r2SCAN run on monoclinic ZnMoO4 (space group C2/m, No. 12) finished: highest longitudinal-optic (LO) polar mode frequency = 1012 cm^-1
r2SCAN run on rhombohedral CuTaF6 (space group R-3, No. 148) finished: highest longitudinal-optic (LO) polar mode frequency = 618 cm^-1
r2SCAN run on monoclinic LaY5N6 (space group C2/m, No. 12) finished: highest longitudinal-optic (LO) polar mode frequency = 540 cm^-1
r2SCAN and HSE06 run on monoclinic AgTiTeO6 (space group C2/c, No. 15) finished: highest longitudinal-optic (LO) polar mode frequency = 742 cm^-1